Simulation summary

Within HSE06 hybrid DFT, P21/c ZrO2 with 12.5% of the cations replaced by Lu, charge-balanced by O vacancies at 3.12% site concentration (zero stress, one Zr28Lu4O62 special quasirandom structure (SQS)) (remark: not checked against measurements) is found to have a mean high-frequency relative permittivity of 4.36.

Within DFT-LDA, t-phase HfO2 (space group P42/nmc) with 6.25 cation% Sn (film constrained in plane to the (001) net of the polar phase, biaxially strained by -2%, own lowest-energy orientation, alloy modeled by one Hf30Sn2O64 SQS) (remark: not checked against measurements; the tetragonal cell is distorted, and is tetragonal only on average) is found to have a mean high-frequency relative permittivity of 5.11.

Within DFT (PBEsol), In/Nb co-substituted ZrO2 (monoclinic, P21/c) with cation fractions of 12.5% and 12.5%, respectively (zero stress, one Zr24In4Nb4O64 special quasirandom structure (SQS)) (remark: not checked against measurements) is found to have a mean high-frequency relative permittivity of 5.47.

tetragonal (P42/nmc) Hf0.5Zr0.5O2 with Sr on 3.12% of the cation sites and compensating vacancies on 1.56% of the O sites (stress-free, one quasi-random Zr16Hf15SrO63 cell) was studied in HSE06 hybrid DFT (remark: not checked against measurements; the tetragonal cell is distorted, and is tetragonal only on average), where its mean high-frequency relative permittivity equals 4.51.